[PBEsol] PbB2SiO6 [R-3]: ΔE_f = -2.3 eV atom⁻¹
[PET-MAD-S 1.6 (machine-learned potential)] BiCs3SbCl9 [P3m1]: ΔE_f = -1.7 eV atom⁻¹